O5 Sr1 V2 (Pmmn, orthorhombic) (start: r²SCAN) was studied in spin-polarised G₀W₀@r2SCAN, where its energy separation from the CBM up to the lowest empty d state in one-shot GW on r2SCAN equals 0.00 eV.
Within spin-polarised G₀W₀@r2SCAN, Li2 Mn1 O6 W1 (R3, rhombohedral) (start: r²SCAN) is found to have an energy separation from the CBM up to the lowest empty d state in one-shot GW on r2SCAN of 0.00 eV.
Fe1 O6 Ta1 Ti1 (P42nm, tetragonal) was studied in spin-polarised G₀W₀@r2SCAN, where its energy separation from the CBM up to the lowest empty d state in one-shot GW on r2SCAN equals 0.00 eV.
Within spin-polarised G₀W₀@r2SCAN, Ni1 O10 Te2 V2 (P-1, triclinic) (start: r²SCAN) is found to have an energy separation from the CBM up to the lowest empty d state in one-shot GW on r2SCAN of 0.00 eV.
Cr1 F6 Mg1 (R-3, rhombohedral) (start: r²SCAN) was studied in spin-polarised G₀W₀@r2SCAN, where its energy separation from the CBM up to the lowest empty d state in one-shot GW on r2SCAN equals 0.00 eV.
Within spin-polarised G₀W₀@r2SCAN, B2 O4 V1 (C2/c, monoclinic) (start: r²SCAN) is found to have an energy separation from the CBM up to the lowest empty d state in one-shot GW on r2SCAN of 0.00 eV.
F6 Mn1 Ni1 (R-3, rhombohedral) (start: r²SCAN) was studied in spin-polarised G₀W₀@r2SCAN, where its energy separation from the CBM up to the lowest empty d state in one-shot GW on r2SCAN equals 0.00 eV.
Co1 Ga2 O4 (Fd-3m, cubic) (start: r²SCAN) was studied in spin-polarised G₀W₀@r2SCAN, where its energy separation from the CBM up to the lowest empty d state in one-shot GW on r2SCAN equals 1.42 eV.